Simulation summary

Calculations on ZrHfSrBaO<sub>6</sub> in #10 with SevenNet-l3i5 (machine-learned potential) (remark: doubtful: the cell and its end members may not have kept one structure) yield a mixing enthalpy with respect to Cmmm BaSrZr<sub>2</sub>O<sub>6</sub> and Cmmm BaSrHf<sub>2</sub>O<sub>6</sub> of 0.869 meV atom⁻¹.